amorphous InGaZnO₄ quenched at 3 K/ps, Zn atom (bonded to 5 O; 2.60 Å from the defect) at interstitial H (charge +1; as a hydroxyl; nearest metals Zn at 2.5 Å, Zn at 2.6 Å, In at 2.7 Å, Zn at 2.9 Å and Zn at 3.0 Å) by HSE06 on r2SCAN geometries (remark: such values missed their lab check; a learned potential made the glass) → C_Q(⁶⁷Zn) 7.5 MHz